- Hf2ZrS4Se2 in P-3m1, neutral Zr interstitial, 36-atom cell, from the pure elements: r²SCAN (remark: doubtful: it includes the strain energy of another functional's geometry) E_f -1.7 eV
- In3GaAl2P6 in Cm, neutral P vacancy (site 2 of 6), 36-atom cell, from the pure elements: SevenNet-l3i5+D3(BJ) (machine-learned potential) E_f 2.7 eV
- InAl5As6 in C2, neutral In vacancy, 48-atom cell, from the pure elements: GGA-PBEsol (remark: doubtful) E_f 3.6 eV
- rhombohedral Zr4O in R-3, neutral zirconium vacancy (V_Zr) (14-fold site), 30-atom cell, Zr-rich: HSE (remark: doubtful: it includes the strain energy of another functional's geometry) E_f 3.2 eV
- rhombohedral Zn3Ga5 in R-3m, neutral gallium vacancy (V_Ga) (next to 6 Ga), 32-atom cell, Ga-rich: GGA-PBEsol (remark: doubtful) E_f 0.0 eV
- hexagonal trititanium aluminide (Ti3Al) in P63/mmc, neutral nitrogen at an interstitial site (N_i), 24-atom cell, Al-rich: TPSS (remark: doubtful: it includes the strain energy of another functional's geometry) E_f -3.7 eV
- tetragonal HfPdZn4 in P4/mmm, neutral palladium-on-zinc antisite (Pd_Zn) (13-fold site), 24-atom cell, from the pure elements: HSE (remark: doubtful: it includes the strain energy of another functional's geometry) E_f -1.2 eV
- rhombohedral Ti3Nb2Al2C3 in R-3m, neutral titanium-on-niobium antisite (Ti_Nb), 40-atom cell, from the pure elements: r2SCAN-L (remark: doubtful: it includes the strain energy of another functional's geometry) E_f -0.3 eV
- WTiMo2Te8 in P1, neutral Ti-on-Mo antisite (site 1 of 2), 24-atom cell, from the pure elements: r²SCAN (remark: doubtful: it includes the strain energy of another functional's geometry) E_f -0.7 eV
- NiHfP2 in P4/nmm, neutral C interstitial, 32-atom cell, from the pure elements: PET-OMat-S (machine-learned potential) E_f 3.5 eV
- WMnPd14 in P4/mmm, neutral Pd vacancy (site 4 of 5), 32-atom cell, from the pure elements: r²SCAN E_f 1.3 eV
- tetragonal RuCu3Zn4 in P4/mmm, neutral copper-on-ruthenium antisite (Cu_Ru), 32-atom cell, from the pure elements: SOGGA (remark: doubtful: it includes the strain energy of another functional's geometry) E_f 0.0 eV